Calculations on H2 O2 Sn1 (No. 43) with r²SCAN+rVV10 yield a volume of 12 Å³ per atom.
Calculations on Na2 Pb1 Se2 (No. 164) with perturbation theory for the dielectric response (r²SCAN) yield an electronic permittivity behind the polarons of 6.58.